crystal & space group & system & theory & remark & result \\
\hline
surface-fluorinated α-Al$_2$O$_3$(0001), 15.3 F nm⁻² & - & ligand transfer F* + SiFCl3 → Cl* + SiF2Cl2, which hands Cl to a top Al atom (originally bonded to 3 O and 3 F), surface unit cell of 1.37 nm² & RPBE//r2SCAN+rVV10 & r2SCAN+rVV10 missed its lab check on barriers; a surface atom is also pulled from its site & energy barrier from the adsorbed state 3.65 eV; TS energy relative to separated reactants 3.83 eV; reverse barrier from the adsorbed products 1.56 eV; overall barrier including desorption (largest rise from any state to a later one) 3.83 eV \\
hydroxylated (001)-oriented monoclinic ZrO$_2$ surface with 7.5 × 10¹⁴ bridging OH/cm² & - & band of the bend of OH bonded to two Zr (the 3rd highest in wavenumber of 3 such; 2 modes per cell) at the reacting site before the step O-H* + HfCl4 → O-HfCl3* + HCl, 1.1 nm² supercell & r2SCAN+rVV10 & such values missed their lab check in r2SCAN+rVV10; less sure, as it couples to atoms that were held & intensity-weighted mean harmonic frequency 591 cm⁻¹ \\
cubic diamond (C) & - & substitutional Sc atom (ScC), in the q = +1 charge state & r2SCAN + T-matrix & not checked against measurements; rough, as its electronic state depends on the k-points & lowest phonon resonance frequency (sharp or broad resonance) in the scattering phase shifts 3.9 THz \\
Ir(CF$_3$C(O)CC(CF$_3$)O) surface species on the (100) facet of Ir & - & - & rev-vdW-DF2 & this method missed its lab check & formation energy relative to Ir(s), H$_2$O(g), CH$_4$(g), HF(g) and H$_2$(g) 9.15 eV \\
MoN & Pnma, no. 62 & Li diffusing by the vacancy mechanism, on the Mo site, paired with a V_Mo, axes b < c < a & optB86b-vdW on r2SCAN geometries & not checked against measurements; the perfect host can distort, which makes this less sure; a structure wasn't relaxed in its final electronic state & solute–vacancy binding energy (positive = attractive) -0.11 eV \\
TaN & P$\bar{6}$m2, no. 187 & free-standing (0001) slab, 1.3 nm thick,, 9 atomic layers thick, Ta-terminated top and bottom, top side covered with 6.7 ordered O adatoms per nm², current in the [11$\bar{2}$0] direction at 300 K & PBEsol + non-self-consistent spin-orbit coupling on rescaled r2SCAN geometries & not checked against measurements; a slightly lower magnetic state may exist; for the clean film: functionals differ widely on its moments & ballistic conductance normalised by that of the bare film for the same transport direction 0.909 \\
2H-AlN & - & defect pair of a missing N atom and O incorporated on the N sublattice (VN–ON), charge -1, Cs symmetry, atom: the defect's O, with 3 Al as neighbours & DFT (r2SCAN) & - & largest wavenumber from the one-atom partial Hessian (rest of the lattice frozen) 606 cm⁻¹; ν̃_E (intermediate-stiffness axis, all other atoms fixed) 509 cm⁻¹; Einstein wavenumber along the softest principal axis (all other atoms fixed) 315 cm⁻¹ \\
zinc-blende GaP & F-43m & Hf on Ga's site, in its lowest form at each charge & DFT (r2SCAN) & not checked against measurements & transition level ε(+/0) measured from the VBM 1.26 eV; rate of change with pressure of E$_T$ − E$_V$ for the (+1/0) level -9 meV/GPa; pressure dependence of the (+1/0) level depth below E$_C$, d(E$_C$ − E$_T$)/dP -10 meV/GPa \\
ZrSSe (S-Zr-Se from the bottom) on ZrS$_2$ bilayer midway between AbC AbC and AbC BcA stacking & - & stacking order: bottom → top, anions: uppercase, in-plane lattices: strained to match & optB86b-vdW & not checked against measurements; sensitive to the choice of valence shells & bilayer energy minus that of the AbC AbC stacking sequence 26.68 meV per unit cell; interlayer spacing d (between the facing atomic planes) 3.076 Å \\
I-adsorbed InP(110) (θ = 4.1 I/nm², initially adsorbate-free surface) & - & removal of one surface atom as InI(g), surface unit cell of 1.47 nm² & HSE06//r2SCAN+rVV10 & not checked against measurements; a rebuilt layer, which a real surface needn't reach; an upper bound & removal energy at the easiest site found, with any ligands taken from the surface 2.89 eV \\
Si-O bond scission of the OSG cluster model Si(CH$_3$)(OH)$_2$-OSi(OH)$_3$ by aqueous HO$_2$⁻ (the HO$_2$⁻ O-O bond preserved) & - & plus 3 explicit H2O, etchant conc. 1 M, proceeding associatively & ωB97M-V/C-PCM//B3LYP-D4 & this method missed its lab check; the change with temperature is unreliable & log10(k$_{Eyring}$/s⁻¹) per bond at 80 °C with 1 mol/L etchant 2.0 \\
zircon-type HfSiO$_4$ & - & Ti incorporated on the Hf sublattice (TiHf), spin state with total moment 0 μB for defect charge 0 and 1 μB for defect charge -1 & hybrid DFT (HSE06) & such values missed their lab check & E$_{rel}$ (q = 0, from the q = -1 geometry) 0.95 eV; Huang–Rhys S of the final charge state 0 after a vertical transition at the geometry of charge state -1 16; effective phonon energy ħΩ in charge state 0, along the 0/-1 configuration coordinate 49 meV; E$_{rel}$ (q = -1, from the q = 0 geometry) 0.97 eV; Huang–Rhys S of the final charge state -1 after a vertical transition at the geometry of charge state 0 17; effective phonon energy ħΩ in charge state -1, along the 0/-1 configuration coordinate 49 meV \\